Formula & Symmetry & System & Theory & Remark & Result \\
\hline
reduced-density amorphous InGaZnO$_4$ (ρ = 5.53 g cm⁻³) & - & In atom (bonded to 5 O; 3.94 Å from the defect) at an O vacancy holding one H (charge +1; as H on metal; the missing O was bonded to 1 Ga and 2 Zn; nearest metals Ga at 1.7 Å, Zn at 1.8 Å, Zn at 2.4 Å, Zn at 3.3 Å and Zn at 3.4 Å) & r2SCAN & not checked against measurements; a learned potential made the glass; without the cell's charged background, about 0.2 eV higher per unit of positive charge; with the core hole its sign may differ & initial-state In 1s binding-energy shift (relative to its element's mean in the defect-free film) -0.16 eV; initial-state In 1s binding-energy shift (relative to the same atom without the defect) -0.33 eV \\
substitutional nitrogen impurity (N_O) in amorphous In$_2$O$_3$ & - & mean over sites, Fermi level at the conduction band minimum, against ½N2 and ½O2 & HSE06 (relaxed in HSE06) & a learned potential made the glass; not checked against measurements, and a related check on crystals missed & formation energy (charge +1) 4.93 eV; formation energy (charge 0) 4.72 eV; formation energy (charge -1) 4.35 eV \\
the reaction SiH2SiH2* → 2 SiH2* on Si-terminated C49-TiSi2(021) (axes a < c < b) & - & - & rev-vdW-DF2 & the saddle has no imaginary mode on a rigid slab; an earlier saddle may be higher & Si-Si distance in the transition state (breaking bond) 3.27 Å; net Bader charge on the adsorbate in the transition state -0.61 e; zero-point correction to the forward barrier -0.05 eV \\
bare Mo(110) slab & - & reaction [C2H3O]* + Ru(EtCp)2 → EtCp* + [C2H3O]Ru(EtCp)* (Ru(EtCp)2 = bis(ethylcyclopentadienyl)ruthenium) at a full inhibitor layer of acetic acid (bound by AcOH → C2H3O* + O* + ½ H2; 3.9 per nm²), 1.54 nm² cell & r2SCAN+rVV10 & not checked against measurements; an unconfirmed saddle; its electronic state is in doubt & transition-state energy (relative to the separated reactants) 2.25 eV; activation barrier (from the adsorbed state) 3.29 eV \\
gas-phase reaction NH2CH2CH2NH2 → CH2CH2NH2 + NH2 & - & - & a collision-limit estimate on PBE0-D3(BJ) with Lindemann falloff & not checked against measurements & log10 of an upper bound on the rate constant in s⁻¹ (300 °C, in 100 Pa of N2) -12.9 \\
a regular O atom near the interface of amorphous HfO2 on amorphous InGa3Zn2O8 & - & 5.8 Å into the amorphous HfO2 from interface 1, total charge +1, reaction: O-H → H on another O, sought towards the channel's middle & HSE06 + transition-state theory with a kT/h prefactor & one path at one site in one model; an end point may not be fully relaxed; the reactants have a lower arrangement; not checked against measurements & log10 of the zero-point-corrected forward rate per second (at 125 °C) 10.1; log10 of the zero-point-corrected forward rate per second (at 400 °C) 11.5 \\
Sr3Sn5 & Cmcm & r2SCAN structure, axes b < a < c & HSE06 & - & ballistic conductance per area (across the (001) plane) 0.256 ×10¹⁵ S/m²; ballistic conductance per area (across the (100) plane) 0.176 ×10¹⁵ S/m²; ballistic conductance per area (across the (010) plane) 0.238 ×10¹⁵ S/m²; ballistic conductance per area (across the (110) plane) 0.236 ×10¹⁵ S/m²; ballistic conductance per area (across the (101) plane) 0.212 ×10¹⁵ S/m²; ballistic conductance per area (across the (011) plane) 0.252 ×10¹⁵ S/m² \\
polar Pca2₁ phase of ZrO$_2$ with 6.25 cat.% Ge & - & clamped to the polar phase's (111) plane at +2% biaxial strain, in its own lowest orientation, one quasi-random Zr30Ge2O64 cell & HSE06 on r2SCAN+rVV10 geometries & not checked against measurements; the polar phase is strongly distorted; the best-oriented polar phase is strongly distorted & highest filled level relative to the polar Pca21 film's (aligned at the anions) 0.00 eV; lowest empty level relative to the polar Pca21 film's (aligned at the anions) 0.00 eV \\
entrance-channel complex of the gas-phase NbF$_5$ + AlH(CH$_3$)$_2$ → NbHF$_4$ + Al(CH$_3$)$_2$F exchange reaction & - & singlet & ωB97M-V//ωB97X-D3(BJ) & not checked against measurements & enthalpy at 298 K relative to the separated reactants -97.6 kJ/mol \\
amorphous phase of In-Ga-Zn-O with 1:3:6 cation stoichiometry & - & Zn atom (bonded to 4 O; 3.34 Å from the defect) at an O vacancy (charge 0; the missing O was bonded to 2 In, 1 Ga and 1 Zn; nearest metals Zn at 1.8 Å, In at 1.8 Å, Ga at 2.3 Å, In at 2.6 Å and Zn at 3.3 Å) & LAK on r2SCAN geometries & such values missed their lab check; a learned potential made the glass; it may ionize in a larger cell & quadrupole coupling C_Q of ⁶⁷Zn 21.2 MHz \\
polar orthorhombic HfO$_2$ (space group Pca2_1) with 12.5% of the cations replaced by In and 12.5% by Ta & - & stress-free, one quasi-random Hf24In4Ta4O64 cell, single domain, axis 1 the long one and 3 along the polarization as counted from fluorite & HSE06 & not checked against measurements & piezoelectric constant e33 -1.60 C/m²; piezoelectric constant e31 -2.86 C/m²; piezoelectric constant e32 -1.60 C/m²; piezoelectric constant e15 -0.48 C/m²; piezoelectric constant e24 0.47 C/m² \\
methylated amorphous SiO2 (a model of SiOCH), with 2.8 Si-CH3 and 1.4 OH per nm² & - & CF3C2H4SH adsorbed, 1.45 nm² cell & r2SCAN+rVV10 & one patch of a glass that a learned potential made; the slab may have a lower form & change in the cell's dipole moment on adsorption (positive if its positive end points outward) -0.06 e Å; zero-point correction to the adsorption energy 0.03 eV; harmonic entropy of adsorption (250 °C, 1 bar) -177 J/(mol K) \\